First-principles data

Formula	System	Method	Remark	E<sub>CBM</sub> - E(+1/−1) [eV]
F_O in low-density a-InGaZnO<sub>4</sub> (5.53 g/cm³)	fourfold O site in the pristine host, with Ga at 1.90 Å, Zn at 2.02 and 2.12 Å, and In at 2.11 Å	HSE06 hybrid DFT	a learned potential made the glass; not checked against measurements; one site in one model; one of its charges may have a lower form; the ion has left its site, so it's more like an interstitial near a neutral vacancy; it settled at another place or with other bonds; includes a lasting rearrangement of the glass	-0.51